Simulation summary

CaInBrCl2 (space group Cmcm) by r2SCAN+rVV10 => computed Kane energy of the transition across the least direct gap 2.88 eV
bismuth sulfochloride (space group P3m1) by r2SCAN+rVV10 => computed Kane energy of the transition across the least direct gap 0.38 eV, computed height of the onset of absorption above the band gap 0.13 eV
Sn2SbSF5 (space group Pm) by r2SCAN => computed Kane energy of the transition across the least direct gap 0.76 eV
Hg3ZrSe2Br6 (space group C2/c) by r2SCAN+rVV10 => computed Kane energy of the transition across the least direct gap 0.17 eV
AgCd2AlSe4 (space group I-42m) by r2SCAN+rVV10 => computed Kane energy of the transition across the least direct gap 2.66 eV
Ba2ZnBr6 (space group Fm-3m) by r2SCAN => computed Kane energy of the transition across the least direct gap 0.00 eV
BSeCl (space group Amm2) by r2SCAN+rVV10 => computed Kane energy of the transition across the least direct gap 2.74 eV
CdSiSe2S (space group C222_1) by r2SCAN => computed Kane energy of the transition across the least direct gap 3.24 eV
RbCd4As3 (space group P4/mmm) by r2SCAN+rVV10 => computed Kane energy of the transition across the least direct gap 3.18 eV, computed height of the onset of absorption above the band gap 0.20 eV
thorium oxytelluride (space group P4/nmm) by r2SCAN => computed Kane energy of the transition across the least direct gap 0.00 eV
monoclinic germanium arsenide by r2SCAN => computed Kane energy of the transition across the least direct gap 1.61 eV, computed height of the onset of absorption above the band gap 0.49 eV
Na2GeS3 (space group Pnma), gap: HSE06, wavelength: 589, thickness: 500 by r2SCAN => computed Kane energy of the transition across the least direct gap 0.02 eV
Ba5Te4I6 (space group P4/n) by r2SCAN+rVV10 => computed Kane energy of the transition across the least direct gap 3.20 eV
delafossite copper scandium oxide (space group R-3m), gap: HSE06, wavelength: 589, thickness: 500 by r2SCAN+rVV10 => computed Kane energy of the transition across the least direct gap 1.95 eV
Ba3Sc2O5Te (space group P4/mmm) by r2SCAN => computed Kane energy of the transition across the least direct gap 0.27 eV
NbOBrCl (space group C2/c), gap: HSE06, wavelength: 496, thickness: 500 by r2SCAN => computed Kane energy of the transition across the least direct gap 0.03 eV